Q: What does WC give for Mn3Ta5 (space group P4/mmm)?
A: The N(E) within ~0.2 eV of E<sub>F</sub> is 0.376 states/eV per atom.

Q: What does LAK give for rhombohedral Pt1 Se3 Te3 W2 (space group R3)?
A: The N(E) within ~0.2 eV of E<sub>F</sub> is 0.632 states/eV per atom.